ZrPdGe [P21/m], (010) surface, 7.9 Å film; DFT (PBEsol); specific surface energy: 2.19 J m-2
anticotunnite Li2S(010), thickness t = 5.6 Å; rSCAN (remark: doubtful: it includes the strain energy of another functional's geometry); specific surface energy: 0.62 J m-2
LaSn [Cmcm], (001) surface, 8.8 Å film; DFT (PBEsol); specific surface energy: 0.91 J m-2
Mg4La2PtAg [Amm2], (110) surface, 5.8 Å film; vdW-DF2 (remark: doubtful: it includes the strain energy of another functional's geometry); specific surface energy: 0.99 J m-2